First-principles data

At the r²SCAN+U+rVV10 level, Ruddlesden-Popper Cr2Sr3O7 (No. 139) shows a maximum magnetic moment on an individual atom of 1.64 μB, a magnetisation μ_0M of 0.00 T and an energy of the lowest non-ferromagnetic order relative to the ferromagnetic state of -64 meV per magnetic atom. According to DFT (r2SCAN), Mn5Na5P4N (No. 2) has a maximum magnetic moment on an individual atom of 3.73 μB and a magnetisation μ_0M of 0.00 T. According to a fit to the RPA's screening (on r²SCAN's bands), ZnRb2GeSe4 (No. 121) has a screening wave vector of 1.20 Å⁻¹. According to DFT (r2SCAN), AlMnIr2 (No. 123) has a ρ of 14.20 g/cm³, an atomisation energy per atom of 6.01 eV/atom and a total DOS at the Fermi energy of 0.333 per eV per atom. According to DFT (r2SCAN), SrAs2O6 (No. 193) has a magnetic moment of 0.0 μB/atom. According to r²SCAN+U, SnCoF8 (No. 2) has a computed E_g^dir of 1.13 eV. At the DFT (r2SCAN) level, ScAl2N3 (Cmc21) shows a ΔE_f of -1.7 eV/atom. At the DFT (r2SCAN) level, Ir2Os2Ni (No. 139) shows a K_0 of 345 GPa.